{"formula": "Ga5Al3P4As4", "sg": "P1", "case": "on the lattice of In5Al3P4As4", "xc": "PBEsol", "mean distance to the nearest neighbour [Å]": 2.494, "mean distance from the Ga site to its 4 nearest neighbours [Å]": 2.521}
{"formula": "HfZr6CN6", "sg": "Cm", "case": "(100) plane strained biaxially by +1.5%, remaining dimensions unchanged", "xc": "LDA", "mean distance to the nearest neighbour [Å]": 2.262, "shortest distance from Hf to its first shell of neighbours [Å]": 2.231, "longest distance from Hf to its first shell of neighbours [Å]": 2.301}
{"formula": "Ga4TeSeS2", "case": "freestanding sheet", "xc": "r²SCAN", "mean distance to the nearest neighbour [Å]": 2.430, "height between the outermost atoms [Å]": 4.851, "lattice constant a [Å]": 3.767, "lattice constant b [Å]": 6.502, "mean distance from the Ga site to its 4 nearest neighbours [Å]": 2.451}
{"formula": "Ir2CoNi5Si8", "sg": "Pm", "case": "(001) plane strained biaxially by +4.5%, remaining dimensions unchanged", "xc": "PBE", "mean distance to the nearest neighbour [Å]": 2.359, "shortest distance from Si to its first shell of neighbours [Å]": 2.322, "longest distance from Si to its first shell of neighbours [Å]": 2.875}
{"formula": "chromium dibromide", "sg": "P-1", "case": "(001) plane strained biaxially by +1%, remaining dimensions unchanged", "xc": "PBE+D3(BJ)", "mean distance to the nearest neighbour [Å]": 2.523, "shortest distance from Cr to its first shell of neighbours [Å]": 2.523, "longest distance from Cr to its first shell of neighbours [Å]": 2.533}
{"formula": "MoWTe4", "case": "sheet", "xc": "PBEsol", "mean distance to the nearest neighbour [Å]": 2.702, "height between the outermost atoms [Å]": 3.612, "lattice constant a [Å]": 3.487, "lattice constant b [Å]": 6.038, "mean distance from the W site to its 8 nearest neighbours [Å]": 2.900}
{"formula": "CoSnH3", "sg": "Cmcm", "case": "under uniaxial strain of +3% in the [001] direction, other dimensions fixed", "xc": "PBE+D3(BJ)", "mean distance to the nearest neighbour [Å]": 1.480, "shortest distance from Co to its first shell of neighbours [Å]": 1.592, "longest distance from Co to its first shell of neighbours [Å]": 1.626}
{"formula": "SrCd2CO", "sg": "P3m1", "case": "at the lattice parameters of SrZn2CO", "xc": "PBEsol", "mean distance to the nearest neighbour [Å]": 2.283, "mean distance from the Cd site to its first shell of neighbours [Å]": 2.190}
{"formula": "CaSnZr2O6", "sg": "P4/mmm", "case": "at the lattice parameters of PbSnZr2O6", "xc": "PBEsol", "mean distance to the nearest neighbour [Å]": 2.228, "mean distance from the Ca site to its 12 nearest neighbours [Å]": 2.884}
{"formula": "palladium monosilicide", "sg": "Pnma", "case": "at the lattice parameters of PdGe", "xc": "r²SCAN", "mean distance to the nearest neighbour [Å]": 2.477, "mean distance from the Si site to its 8 nearest neighbours [Å]": 2.660}
{"formula": "ordered MoTe0.5S1.5", "sg": "Cm", "case": "under uniaxial strain of +3% in the [001] direction, other dimensions fixed", "xc": "PBE+D3(BJ)", "mean distance to the nearest neighbour [Å]": 2.461, "shortest distance from Te to its first shell of neighbours [Å]": 2.706, "longest distance from Te to its first shell of neighbours [Å]": 2.725}
{"formula": "Cu2NiSn", "sg": "Amm2", "case": "(001) plane strained biaxially by +2%, remaining dimensions unchanged", "xc": "PBEsol", "mean distance to the nearest neighbour [Å]": 2.582, "shortest distance from Sn to its first shell of neighbours [Å]": 2.672, "longest distance from Sn to its first shell of neighbours [Å]": 2.776}